First-principles data

With DFT-HSE06, we obtain for strontium lutetium tantalum oxide (Sr2LuTa3O11) (space group P6_3/m) an energy of formation of -3.19 eV/atom.
With r²SCAN+U, we obtain for Na2MoSiF6 (space group Fm-3m) an energy of formation of -2.42 eV/atom.
Calculations on calcium thorium phosphide (Ca2ThP2) (space group R-3m) with r²SCAN+rVV10 yield an energy of formation of -1.31 eV/atom.
Calculations on cesium calcium magnesium fluoride (Cs4CaMg3F12) (space group R-3m) with DFT-r2SCAN yield an energy of formation of -3.58 eV/atom.
With DFT-r2SCAN, we obtain for Rb3CuC4 (space group P63/mmc) an energy of formation of 0.23 eV/atom.
Calculations on CaHo2S4 (space group I-42d) (no spin) with DFT-PBE yield an energy of formation of -2.08 eV/atom.
With r²SCANh, we obtain for Ba2(SeO3)(SeO4) (space group Pmc2_1) an energy of formation of -1.94 eV/atom.
Calculations on lithium aluminum sulfide (LiAlS2) (space group P4_12_12) with DFT-PBE yield an energy of formation of -1.27 eV/atom.
Calculations on Ba2CaF6 (space group P-62m) with DFT-r2SCAN yield an energy of formation of -4.14 eV/atom.
Calculations on nickel platinum boride (NiPt2B2) (space group P6_3/mmc) with DFT-r2SCAN yield an energy of formation of -0.25 eV/atom.
With DFT-r2SCAN, we obtain for europium tantalum tungsten boride (EuTaWB6) (space group Imm2) an energy of formation of -0.50 eV/atom.
With DFT-PBE, we obtain for Ta6Os3Cu (space group R3m) an energy of formation of -0.21 eV/atom.